amorphous HfO2 film surface with an areal OH density of 6.7/nm², full inhibitor layer of butylphosphonic acid (bound by BuPO3H2 + OH* → PC4H10O3* + H2O), 1.19 nm² surface unit cell, packing density 3.3 molecules/nm²; ωB97M-V//r2SCAN+rVV10 (remark: r2SCAN+rVV10 missed its lab check on layers' densities and losses; one patch of a glass that a learned potential made; sensitive to the site; some protons have moved); average reaction energy per molecule -1.88 eV; reaction energy of putting back the most weakly held molecule -1.49 eV
non-crystalline Si3N4 with 4.3 surface NH2 and 4.3 surface NH per square nanometer, full inhibitor layer of ethanethiol (bound by EtSH + NH2* → C2H5S* + NH3), 1.16 nm² surface unit cell, packing density 3.4 molecules/nm²; rev-vdW-DF2//r2SCAN+rVV10 (remark: r2SCAN+rVV10 missed its lab check on layers' densities and losses; one patch of a glass that a learned potential made; the slab has a lower form; this layer may not form); average reaction energy per molecule -0.22 eV; reaction energy of putting back the most weakly held molecule -0.16 eV
pristine Ru(0001), full inhibitor layer of acetone (bound by acetone → C3H5O* + ½ H2), 1.57 nm² surface unit cell, packing density 4.4 molecules/nm²; RPBE//r2SCAN+rVV10 (remark: r2SCAN+rVV10 missed its lab check on layers' densities and losses); average reaction energy per molecule 0.50 eV; reaction energy of putting back the most weakly held molecule 1.04 eV
SiOCH, modeled as methylated amorphous SiO2 with 2.8 Si-CH3 and 1.4 OH per nm², full inhibitor layer of phenol (bound by phenol → C6H5O* + H*, opening a bond of the surface), 1.45 nm² surface unit cell, packing density 3.4 molecules/nm²; ωB97M-V//r2SCAN+rVV10 (remark: r2SCAN+rVV10 missed its lab check on layers' densities and losses; one patch of a glass that a learned potential made; the slab may have a lower form; this layer may not form); average reaction energy per molecule -0.84 eV